DFT results

adsorbed NH₃ on bare Ni(100), undissociated, 1.04 molecules/nm²; vdW-DF2; shortest bond from adsorbate N to surface Ni 2.08 Å
SiCl₃OCH(CH₂N(CH₃)₂)(CH₃) adsorbate on the Ni-terminated δ-Ni₂Si(100) slab (bulk lattice constants b < a < c); rev-vdW-DF2; shortest bond from adsorbate N to surface Ni 2.08 Å; shortest bond from adsorbate Cl to surface Ni 2.56 Å; longest C-C bond length within the adsorbate 1.53 Å; longest C-N bond length within the adsorbate 1.50 Å; C-O bond length within the adsorbate 1.46 Å; O-Si bond length within the adsorbate 1.61 Å
NO on clean NiAl(110), undissociated, 1.08 molecules/nm²; RPBE; shortest bond from adsorbate N to surface Ni 1.92 Å